[rVV10] triclinic C10H5ClF2N2OS (space group P-1) (remark: doubtful): effective mass of electrons = 3.59 m0
[DFT-PBEsol] tetragonal LaOF (space group P4/nmm) (remark: without LO-TO splitting): ω_max(Γ) = 487 cm⁻¹
[GFN1-xTB (tight binding)] tetragonal Ga1 In4 N5 (space group I4/m): lowest zone-centre optic mode frequency (negative when imaginary) = -130.9 cm⁻¹
[rev-vdW-DF2] trigonal Pt1 S6 Se2 Ti3 (space group P3m1): cell volume per atom = 20.1 Å3/atom
[optPBE-vdW] orthorhombic Al6 Co8 Ga1 In1 (space group Fmmm): D(E) averaged from about 0.4 eV below to about 0.4 eV above E_F = 0.569 states/eV per atom
[PET-OMat-S (machine-learned potential)] Pd4Co5 (space group I4/mmm) (remark: without LO-TO splitting): ω_max(Γ) = 250 cm⁻¹
[r2SCAN+D3(BJ)] monoclinic C4HClN2S2 (space group P21/c), at 0.5 GPa: lowest zone-centre optic mode frequency (negative when imaginary) = 30.34 cm⁻¹
[SevenNet-0 (machine-learned potential)] tetragonal Bi2 F2 O1 Sr2 Ti2 (space group I4/mmm): cell volume per atom = 20.8 Å3/atom
[DFT-HSE06] Ag2HgGeSOTe2 (space group P1): computed lowest direct band-gap energy E_dir = 0.309 eV
[DFT-r2SCAN] RbAu2PSe4 (space group I222), +1.5% biaxial strain in the (001) plane: computed lowest direct band-gap energy E_dir = 1.488 eV
[AM05] cubic Ga1 Sn3 (space group Pm-3m), at the lattice parameters of Cu3Ga: D(E) averaged from about 0.2 eV below to about 0.2 eV above E_F = 0.386 states/eV per atom
[DFT-PBEsol] orthorhombic Be1 Cu2 S4 Zr1 (space group Ama2): cell volume per atom = 17.2 Å3/atom
[DFT-r2SCAN] monoclinic O2 Pb1 S2 Sr2 (space group C2/m): formation energy from the elements = -1.91 eV atom⁻¹
[MS-B86bl] orthorhombic Pb1 Se1 Sn1 Te1 (space group Pmm2), uniaxially strained by -1% along [100]: cell volume per atom = 31.4 Å3/atom
[DFT-PBEsol] orthorhombic LaTaO4, uniaxially strained by +1.5% along [100]: strain energy = 2.961 meV/atom, σ (uniaxial, tension positive) = 4.831 GPa
[DFT-r2SCAN] rhombohedral Mg4 S5 Zn1 (space group R3m), uniaxially strained by -1.5% along [11-20]: effective mass of electrons = 0.27 m0
[optB88-vdW] W3C (space group Pnma) (remark: doubtful: it includes the strain energy of another functional's geometry): formation energy from the elements = 0.13 eV atom⁻¹
[DFT-PBEsol] rhombohedral As1 B1 Ga1 P1 (space group R3m): D(E) averaged from about 0.2 eV below to about 0.2 eV above E_F = 0.071 states/eV per atom
[DFT-PBEsol] monoclinic Ru7 Sn3 (space group C2/m): lowest zone-centre optic mode frequency (negative when imaginary) = -105.6 cm⁻¹
[DFT-r2SCAN] monoclinic Pt2 S1 Se4 Ta1 Te1 (space group Cm): cell volume per atom = 23.5 Å3/atom
[DFT (LDA)] monoclinic Ge2 In4 La3 (space group C2/m): D(E) averaged from about 0.2 eV below to about 0.2 eV above E_F = 0.364 states/eV per atom
[DFT-PBEsol] La3Ag3Bi4 (space group I-43d): formation energy from the elements = -0.68 eV atom⁻¹
[DFT-PBEsol] orthorhombic Ta1 W7 (space group Immm): formation energy from the elements = -0.05 eV atom⁻¹
[DFT-r2SCAN] MgHg5Te6 (space group R32): cell volume per atom = 35.8 Å3/atom